* Mg2Ni2AgZn5 (space group P4/mbm): r²SCAN main component Vzz of the EFG tensor at Mg -2.31 ×10²¹ V/m², asymmetry parameter of the electric field gradient at Mg 0.32, unsigned quadrupole coupling constant (QCC) of Mg 11.1 MHz, maximum magnesium nuclear quadrupole resonance (NQR) frequency 3.27 MHz, main component Vzz of the EFG tensor at Ni -1.08 ×10²¹ V/m², asymmetry parameter of the electric field gradient at Ni 0.56
* GaPt3Pd2 (space group C2/m): r²SCAN main component Vzz of the EFG tensor at Ga -7.08 ×10²¹ V/m², asymmetry parameter of the electric field gradient at Ga 0.02, unsigned quadrupole coupling constant (QCC) of Ga 29.3 MHz, maximum gallium nuclear quadrupole resonance (NQR) frequency 14.6 MHz
* Rh3CrNa4S8 (space group R-3m): r²SCAN main component Vzz of the EFG tensor at Cr 1.70 ×10²¹ V/m², asymmetry parameter of the electric field gradient at Cr 0.00, unsigned quadrupole coupling constant (QCC) of Cr 6.17 MHz, maximum chromium nuclear quadrupole resonance (NQR) frequency 3.08 MHz, main component Vzz of the EFG tensor at Rh 2.28 ×10²¹ V/m², asymmetry parameter of the electric field gradient at Rh 0.79
* TiPt2Zn (space group Pmmn): r²SCAN main component Vzz of the EFG tensor at Ti 0.56 ×10²¹ V/m², asymmetry parameter of the electric field gradient at Ti 0.64, unsigned quadrupole coupling constant (QCC) of Ti 3.36 MHz, maximum titanium nuclear quadrupole resonance (NQR) frequency 0.690 MHz, main component Vzz of the EFG tensor at Zn 1.18 ×10²¹ V/m², asymmetry parameter of the electric field gradient at Zn 0.56
* NaGeCl3 (space group P21/c): r2SCAN+rVV10 main component Vzz of the EFG tensor at Na -0.41 ×10²¹ V/m², asymmetry parameter of the electric field gradient at Na 0.53, unsigned quadrupole coupling constant (QCC) of Na 1.04 MHz, maximum sodium nuclear quadrupole resonance (NQR) frequency 0.542 MHz, main component Vzz of the EFG tensor at Ge -8.26 ×10²¹ V/m², asymmetry parameter of the electric field gradient at Ge 0.26
* Rb2MnZrS4 (space group Fddd): r2SCAN+rVV10 main component Vzz of the EFG tensor at S 3.60 ×10²¹ V/m², asymmetry parameter of the electric field gradient at S 0.79, unsigned quadrupole coupling constant (QCC) of S 6.04 MHz, maximum sulfur nuclear quadrupole resonance (NQR) frequency 3.32 MHz
* PuLuO4 (space group P4/mmm): r2SCAN+U main component Vzz of the EFG tensor at Lu -2.66 ×10²¹ V/m², asymmetry parameter of the electric field gradient at Lu 0.00, unsigned quadrupole coupling constant (QCC) of Lu 225 MHz, maximum lutetium nuclear quadrupole resonance (NQR) frequency 48.1 MHz, main component Vzz of the EFG tensor at O -3.21 ×10²¹ V/m², asymmetry parameter of the electric field gradient at O 0.93
* NaK2PO4 (space group I-4): r²SCAN main component Vzz of the EFG tensor at Na 2.11 ×10²¹ V/m², asymmetry parameter of the electric field gradient at Na 0.00, unsigned quadrupole coupling constant (QCC) of Na 5.30 MHz, maximum sodium nuclear quadrupole resonance (NQR) frequency 2.65 MHz, main component Vzz of the EFG tensor at P 0.37 ×10²¹ V/m², asymmetry parameter of the electric field gradient at P 0.00
* C6H4BO2Br (space group C2/c): r2SCAN+rVV10 main component Vzz of the EFG tensor at B 1.98 ×10²¹ V/m², asymmetry parameter of the electric field gradient at B 0.22, unsigned quadrupole coupling constant (QCC) of B 1.94 MHz, maximum boron nuclear quadrupole resonance (NQR) frequency 0.979 MHz, main component Vzz of the EFG tensor at O 12.9 ×10²¹ V/m², asymmetry parameter of the electric field gradient at O 0.02
* Al2RhV (space group P4/mmm): r²SCAN main component Vzz of the EFG tensor at Al -0.44 ×10²¹ V/m², asymmetry parameter of the electric field gradient at Al 0.00, unsigned quadrupole coupling constant (QCC) of Al 1.57 MHz, maximum aluminum nuclear quadrupole resonance (NQR) frequency 0.471 MHz
* Ga3Ni (space group Cmcm): r²SCAN main component Vzz of the EFG tensor at Ni 1.41 ×10²¹ V/m², asymmetry parameter of the electric field gradient at Ni 0.75, unsigned quadrupole coupling constant (QCC) of Ni 5.50 MHz, maximum nickel nuclear quadrupole resonance (NQR) frequency 3.00 MHz
* ZnCu2SiTe2Se2 (space group C2): r²SCAN main component Vzz of the EFG tensor at Cu -1.41 ×10²¹ V/m², asymmetry parameter of the electric field gradient at Cu 0.12, unsigned quadrupole coupling constant (QCC) of Cu 7.51 MHz, maximum copper nuclear quadrupole resonance (NQR) frequency 3.76 MHz, main component Vzz of the EFG tensor at Zn 1.87 ×10²¹ V/m², asymmetry parameter of the electric field gradient at Zn 0.04
* RbIn5Br6 (space group C2/m): r2SCAN+rVV10 main component Vzz of the EFG tensor at Rb -1.29 ×10²¹ V/m², asymmetry parameter of the electric field gradient at Rb 0.75, unsigned quadrupole coupling constant (QCC) of Rb 4.17 MHz, maximum rubidium nuclear quadrupole resonance (NQR) frequency 2.27 MHz
* Y3SbP (space group Pnma): r2SCAN+rVV10 main component Vzz of the EFG tensor at Sb -9.25 ×10²¹ V/m², asymmetry parameter of the electric field gradient at Sb 0.50, unsigned quadrupole coupling constant (QCC) of Sb 121 MHz, maximum antimony nuclear quadrupole resonance (NQR) frequency 34.9 MHz, main component Vzz of the EFG tensor at P 2.44 ×10²¹ V/m², asymmetry parameter of the electric field gradient at P 0.52
* C4H6N2O (space group C2/c): r2SCAN+rVV10 main component Vzz of the EFG tensor at O 15.7 ×10²¹ V/m², asymmetry parameter of the electric field gradient at O 0.86, unsigned quadrupole coupling constant (QCC) of O 9.70 MHz, maximum oxygen nuclear quadrupole resonance (NQR) frequency 2.62 MHz
* NbMnS5 (space group P21/m): r2SCAN+rVV10 main component Vzz of the EFG tensor at Mn 0.68 ×10²¹ V/m², asymmetry parameter of the electric field gradient at Mn 0.69, unsigned quadrupole coupling constant (QCC) of Mn 5.40 MHz, maximum manganese nuclear quadrupole resonance (NQR) frequency 1.50 MHz, main component Vzz of the EFG tensor at Nb -2.41 ×10²¹ V/m², asymmetry parameter of the electric field gradient at Nb 0.30
* La2Rh4GeSb3 (space group P-4m2): r²SCAN main component Vzz of the EFG tensor at La 1.51 ×10²¹ V/m², asymmetry parameter of the electric field gradient at La 0.68, unsigned quadrupole coupling constant (QCC) of La 7.54 MHz, maximum lanthanum nuclear quadrupole resonance (NQR) frequency 1.54 MHz, main component Vzz of the EFG tensor at Ge -8.00 ×10²¹ V/m², asymmetry parameter of the electric field gradient at Ge 0.00
* USbTe (space group P4/nmm): r2SCAN+rVV10 main component Vzz of the EFG tensor at Sb -39.8 ×10²¹ V/m², asymmetry parameter of the electric field gradient at Sb 0.00, unsigned quadrupole coupling constant (QCC) of Sb 522 MHz, maximum antimony nuclear quadrupole resonance (NQR) frequency 157 MHz, main component Vzz of the EFG tensor at Te -4.36 ×10²¹ V/m², asymmetry parameter of the electric field gradient at Te 0.00
* Pt4Ca2GeAs3 (space group P-4m2): r²SCAN main component Vzz of the EFG tensor at Ca -0.42 ×10²¹ V/m², asymmetry parameter of the electric field gradient at Ca 0.36, unsigned quadrupole coupling constant (QCC) of Ca 0.413 MHz, maximum calcium nuclear quadrupole resonance (NQR) frequency 0.087 MHz, main component Vzz of the EFG tensor at Ge -7.69 ×10²¹ V/m², asymmetry parameter of the electric field gradient at Ge 0.00
* SnAl2Ag2S6 (space group C2/m): r²SCAN main component Vzz of the EFG tensor at Sn -5.11 ×10²¹ V/m², asymmetry parameter of the electric field gradient at Sn 0.26
* GaMn8V3 (space group P3m1): r²SCAN main component Vzz of the EFG tensor at Ga -3.33 ×10²¹ V/m², asymmetry parameter of the electric field gradient at Ga 0.00, unsigned quadrupole coupling constant (QCC) of Ga 13.8 MHz, maximum gallium nuclear quadrupole resonance (NQR) frequency 6.89 MHz
* Y2NiS (space group Cmcm): r²SCAN main component Vzz of the EFG tensor at Ni 3.81 ×10²¹ V/m², asymmetry parameter of the electric field gradient at Ni 0.26, unsigned quadrupole coupling constant (QCC) of Ni 14.9 MHz, maximum nickel nuclear quadrupole resonance (NQR) frequency 7.54 MHz, main component Vzz of the EFG tensor at S -0.55 ×10²¹ V/m², asymmetry parameter of the electric field gradient at S 0.54
* LaPdO3 (space group Pnma): r²SCAN main component Vzz of the EFG tensor at La -9.87 ×10²¹ V/m², asymmetry parameter of the electric field gradient at La 0.24, unsigned quadrupole coupling constant (QCC) of La 49.1 MHz, maximum lanthanum nuclear quadrupole resonance (NQR) frequency 10.5 MHz
* NaZnInS3O12 (space group R3c): r²SCAN main component Vzz of the EFG tensor at S -1.72 ×10²¹ V/m², asymmetry parameter of the electric field gradient at S 0.43, unsigned quadrupole coupling constant (QCC) of S 2.88 MHz, maximum sulfur nuclear quadrupole resonance (NQR) frequency 1.48 MHz
* Zn3Zr2Ca (space group P4/mmm): r²SCAN main component Vzz of the EFG tensor at Ca -2.62 ×10²¹ V/m², asymmetry parameter of the electric field gradient at Ca 0.00, unsigned quadrupole coupling constant (QCC) of Ca 2.58 MHz, maximum calcium nuclear quadrupole resonance (NQR) frequency 0.554 MHz, main component Vzz of the EFG tensor at Zr 4.75 ×10²¹ V/m², asymmetry parameter of the electric field gradient at Zr 0.00
* C22H30MgN4O12 (space group P-1): r2SCAN+rVV10 main component Vzz of the EFG tensor at Mg 0.74 ×10²¹ V/m², asymmetry parameter of the electric field gradient at Mg 0.52, unsigned quadrupole coupling constant (QCC) of Mg 3.55 MHz, maximum magnesium nuclear quadrupole resonance (NQR) frequency 1.02 MHz
* Cu16MgY2 (space group R3m): r²SCAN main component Vzz of the EFG tensor at Mg 0.69 ×10²¹ V/m², asymmetry parameter of the electric field gradient at Mg 0.00, unsigned quadrupole coupling constant (QCC) of Mg 3.33 MHz, maximum magnesium nuclear quadrupole resonance (NQR) frequency 0.998 MHz
* AlCsP2S7 (space group C2): r2SCAN+rVV10 main component Vzz of the EFG tensor at Cs 7.20 ×10²¹ V/m², asymmetry parameter of the electric field gradient at Cs 0.47, unsigned quadrupole coupling constant (QCC) of Cs 0.597 MHz, maximum cesium nuclear quadrupole resonance (NQR) frequency 0.125 MHz, main component Vzz of the EFG tensor at Al -0.67 ×10²¹ V/m², asymmetry parameter of the electric field gradient at Al 0.25
* YSrBO4 (space group P21/m): r²SCAN main component Vzz of the EFG tensor at B 0.21 ×10²¹ V/m², asymmetry parameter of the electric field gradient at B 0.07, unsigned quadrupole coupling constant (QCC) of B 0.210 MHz, maximum boron nuclear quadrupole resonance (NQR) frequency 0.105 MHz
* VTl2Te3O12 (space group R-3m): r²SCAN main component Vzz of the EFG tensor at Te -16.9 ×10²¹ V/m², asymmetry parameter of the electric field gradient at Te 0.24
* CsCuScTe3 (space group P21/m): r2SCAN+rVV10 main component Vzz of the EFG tensor at Cs -7.02 ×10²¹ V/m², asymmetry parameter of the electric field gradient at Cs 0.78, unsigned quadrupole coupling constant (QCC) of Cs 0.582 MHz, maximum cesium nuclear quadrupole resonance (NQR) frequency 0.117 MHz, main component Vzz of the EFG tensor at Cu -2.85 ×10²¹ V/m², asymmetry parameter of the electric field gradient at Cu 0.72
* HfTi4Bi4 (space group I4/m): r²SCAN main component Vzz of the EFG tensor at Hf -13.3 ×10²¹ V/m², asymmetry parameter of the electric field gradient at Hf 0.00, unsigned quadrupole coupling constant (QCC) of Hf 1080 MHz, maximum hafnium nuclear quadrupole resonance (NQR) frequency 231 MHz, main component Vzz of the EFG tensor at Ti -1.85 ×10²¹ V/m², asymmetry parameter of the electric field gradient at Ti 0.14